First-principles data

1. monoclinic Ga2O3, Cu incorporated on the Ga sublattice (Cu_Ga), charge 0, spin 1, on the Ga site with 6 O at a mean 2.00 Å, about Cs symmetry, nucleus: Ga with 6 O at 1.94 to 2.08 Å, 3.07 Å from the atom with the most spin, mean of 2 alike: HSE (remark: the isotropic part lacks core polarization) ⁶⁹Ga A-tensor eigenvalue of least magnitude -13.4 MHz, ⁶⁹Ga principal hyperfine coupling constant (second largest in magnitude) -14.0 MHz, ⁶⁹Ga principal hyperfine coupling constant (largest in magnitude) -14.4 MHz
2. rhombohedral LaAlO3, Pt incorporated on the Al sublattice (Pt_Al): r²SCAN (remark: this charge state isn't settled) dNN(Pt–O) at q = 0 2.01 Å, magnitude of the Pt displacement from its lattice site for defect charge 0 0.00 Å, dNN(Pt–O) at q = -3 1.95 Å, magnitude of the Pt displacement from its lattice site for defect charge -3 1.05 Å